Computed values

[HSE06-D3(BJ)//r²SCAN+rVV10] amorphous SiO2 with 4.1 OH per nm², reaction [C2H3O2]* + RuCpEt(CO)2 → [C2H3O2]Ru(C5H5)Et(CO)* + CO (RuCpEt(CO)2 = dicarbonyl(cyclopentadienyl)(ethyl)ruthenium) at a full inhibitor layer of acetic acid (bound by AcOH + OH* → C2H3O2* + H2O; 3.4 per nm²), less one molecule per cell,, 1.45 nm² cell (remark: not checked against measurements; an unconfirmed saddle; one patch of a glass that a learned potential made; the slab has a lower form): transition-state energy relative to the separated reactants = 1.95 eV, activation barrier from the adsorbed state = 2.69 eV
[optB88-vdW//r²SCAN+rVV10] bare TiN(100), reaction Co(CO)3(NO) → Co(CO)2(NO)* + CO*, 1.16 nm² cell (remark: r2SCAN+rVV10 missed its lab check on barriers; from a constrained structure, not a true saddle; its electronic state is in doubt): transition-state energy relative to the separated reactants = -1.48 eV
[HSE06-D3(BJ)//r²SCAN+rVV10] amorphous HfO2 with 6.7 OH per nm², reaction O-H* + HfCp(OMe)3 → O-Hf(OMe)3* + CpH (HfCp(OMe)3 = (cyclopentadienyl)trimethoxohafnium) at a full inhibitor layer of butanethiol (bound by BuSH + OH* → C4H9S* + H2O; 3.3 per nm²), less one molecule per cell,, 1.19 nm² cell (remark: not checked against measurements; one patch of a glass that a learned potential made): transition-state energy relative to the separated reactants = -0.19 eV, activation barrier from the adsorbed state = 1.34 eV, increase in TS energy caused by the inhibitor, relative to the uninhibited surface, each at its best site = 1.41 eV, reaction energy to the adsorbed products, relative to the separated reactants = -1.06 eV, reaction energy from the separated reactants to the separated products = -0.68 eV
[rev-vdW-DF2//r²SCAN+rVV10] O-precovered Ru(0001) (θ = 0.25 ML, hcp hollows, 2×2 structure), reaction [C6H5N]* + Hf(NMe2)4 → NMe2* + [C6H5N]Hf(NMe2)3 (Hf(NMe2)4 = tetrakis(dimethylamido)hafnium) at a full inhibitor layer of aniline (bound by aniline → C6H6N* + ½ H2; 4.0 per nm²), less one molecule per cell,, 1.76 nm² surface unit cell (remark: not checked against measurements; the top may be a constrained point on the way into the layer): transition-state energy relative to the separated reactants = 1.76 eV, activation barrier from the adsorbed state = 2.66 eV